First-principles data

- ZrTi2Ge (I-4): r2SCAN mean atomic volume 18 Å^3/atom
- Sc3GeS2 (Immm): r2SCAN+rVV10 incompressibility 97 GPa
- YCuW2O8 (P2/c): HSE06, on the structure from r2SCAN0 optical dielectric constant ε∞ calculated with HSE06 4.63
- La4Ni3Ir (Pmm2): r2SCAN incompressibility 63 GPa